{"formula": "cobalt metal (Co)", "sg": "Fm-3m", "case": "solute In on the (111) surface, In adsorbed against a close-packed step (type B, triangular microfacet), adatom spacing 7.3 Å along the step, unreconstructed vicinal (332) with 11.3 Å terraces", "xc": "DFT-PBEsol", "In magnetic moment [μ_B]": 0.1}
{"formula": "zirconium boride (ZrB2)", "sg": "P6/mmm", "case": "added In atom, kick-out configuration on an B site", "xc": "DFT-r2SCAN", "In magnetic moment [μ_B]": 0, "Ω_rel [Å^3]": 31.6, "minimum In-B distance [Å]": 2.12, "minimum In-Zr distance [Å]": 2.68}